- FeNbVO6 in P1: SevenNet-l3i5 (machine-learned potential) (remark: doubtful: it relaxed to a cell whose proportions differ from the given one's by over 8%; without LO-TO splitting) highest optical phonon frequency at Γ 924 cm^-1
- CGe$_2$Si$_5$ in I-42m: HSE (remark: without LO-TO splitting) highest optical phonon frequency at Γ 693 cm^-1